First-principles data

When Zr substituting for Pd in Pd (space group Fm-3m) (1 in 27) is calculated with hybrid DFT (HSE06), the ΔE_sub is -5.24 eV.